amorphous In-Zn oxide (In:Zn = 5:1), In atom (with a share of the trapped electrons; neighbours O at 2.09, 2.17, 2.17 and 2.17 Å; nearest metal In at 2.87 Å; 2.67 Å from the defect) at interstitial H (charge -1; as a hydroxyl; nearest metals Zn at 2.5 Å, Zn at 2.6 Å, In at 2.7 Å, In at 2.7 Å and In at 2.8 Å)
functional: LAK ΔSCF on r2SCAN geometries
remark: not checked against measurements; a learned potential made the glass; it may ionize in a larger cell; metals trap two of the electrons, and in HSE06 such forms are almost never as stable as charge +1; without the cell's charged background, about 0.2 eV higher per unit of positive charge
In 3d chemical shift in binding energy, referenced to the average of all In sites in the defect-free film: -0.46 eV

HfSiO4 in I41/amd, La on Hf's site next to a vacancy of O, charge -2, spin 1/2, about Cs symmetry, nucleus: La with 7 O at 2.32 to 2.62 Å, part of the defect, 3.41 Å from the atom with the most spin
functional: DD-PBE0 on HSE06 geometries
N↑ − N↓ in the atom's Voronoi cell: 0.162 electrons

β-Si₃N₄(0001) (NH₂: 6.0/nm², NH: 6.0/nm²), reaction N-SiH(NMe2)2* + NH3 + NH3 → N-SiH(NH2)(NMe2)* + HNMe2 + NH3 (co-reactant's ligand exchange; following N-H* + SiH(NMe2)3 → N-SiH(NMe2)2* + HNMe2; the grafted Si is bonded to one NH of the surface), 1.50 nm² cell
functional: HSE06-D3(BJ)//r2SCAN+rVV10
calculated thin-slab Eg including surface states prior to reaction: 4.16 eV
top of the slab's occupied states referenced to vacuum before the step: -5.01 eV
vacuum-aligned lowest empty level of the slab before the surface reaction: -0.84 eV
calculated electronic gap of the thin slab model with its surface states in the TS structure: 3.75 eV
calculated thin-slab band gap including surface states after the reaction and removal of any gaseous product: 4.35 eV
vacuum-referenced highest occupied level of the reacted slab once any volatile product has desorbed: -5.30 eV

breaking of the Si-O bond in a cluster model of SiO₂, Si(OH)₂F-OSi(OH)₃, on reaction with HF in the aqueous phase, no further explicit waters, etchant at 1 mol/L, associative path
functional: DLPNO-CCSD(T)/CBS//B3LYP-D4 plus ωB97M-V/SMD solvation
remark: this method missed its lab check
Δ‡G at 25 °C (greatest increase from the reactants or any preceding local minimum): 104.7 kJ mol⁻¹
per-bond log10 TST rate (rate in s⁻¹) for 1 M etchant at T = 25 °C: -5.6